At the transition-state theory on ωB97M-V//r2SCAN+rVV10 (no better than guessing on published processes) level, the initial uptake of tetrakis(tert-butoxo)hafnium with no inhibitor on a-WO3 (4.1 OH/nm², model of W native oxide) vs. a-HfO2 (6.7 OH/nm²) (under 10 Pa of precursor) (remark: r2SCAN+rVV10 missed its lab check on sticking probabilities; first steps on ideal surfaces, not a film's selectivity; one patch of a glass that a learned potential made; this approach missed its lab check on selectivity; uptake on oxidised W may be too high) shows a log₁₀ of the uptake selectivity ratio, oxidized W over HfO2, at 150 °C of 0.0, a log₁₀ of the uptake selectivity ratio, oxidized W over HfO2, at 250 °C of 0.0 and a log₁₀ of the uptake selectivity ratio, oxidized W over HfO2, at 350 °C of 0.0.